{"formula": "GaLiSeS", "sg": "#24", "xc": "rSCAN", "CBM effective mass [m_0]": 0.31}
{"formula": "H₂AlCoO₄", "sg": "#8", "xc": "vdW-DF-cx", "remark": "doubtful", "CBM effective mass [m_0]": 0.61}
{"formula": "Ag₂KCs₃P₂", "sg": "#6", "xc": "r²SCAN+D3(BJ)-ATM", "remark": "doubtful", "CBM effective mass [m_0]": 0.47}
{"formula": "Cd2MgS2Te", "sg": "I-4m2", "xc": "DFT (LDA)", "CBM effective mass [m_0]": 0.12}